r2SCAN gives Ti4ON (I4_1md) a calculated band-gap energy of 0.00 eV.